Calculations on an O substitutional on N (O_N) (site 8 of 8) in Si5GeN8 (#9) (1 out of 16) with GFN1-xTB (tight binding) yield a calculated gap between filled and empty levels of 0.000 eV.

With WC, we obtain for a Zn substitutional on Ga (Zn_Ga) in luzonite-type InGa3As4 (1 out of 12) a calculated gap between filled and empty levels of 0.000 eV.